First-principles data

reaction Ta(NH3)Cp(CO)2* → Ta(NH2)Cp(CO)2* + H* on N-terminated ε-TaN(10-11) by r2SCAN+rVV10//rev-vdW-DF2 (remark: the same calculation in rev-vdW-DF2 missed its lab check; a bond is so stretched that an adsorbate may be little more than its pieces; a pose with a barely broken bond is lower) -> transition-state energy relative to the adsorbed reactant 0.72 eV
amorphous ternary oxide containing indium and gallium in a mole ratio of 2 to 1, Ga atom (bonded to 4 O; 2.64 Å from the defect) at interstitial H (charge +1; as a hydroxyl; nearest metals In at 2.5 Å, In at 2.6 Å, Ga at 2.6 Å, In at 3.0 Å and In at 3.3 Å) by LAK on r2SCAN geometries (remark: such values missed their lab check; a learned potential made the glass) -> nuclear quadrupole coupling constant C_Q of ⁷¹Ga 5.8 MHz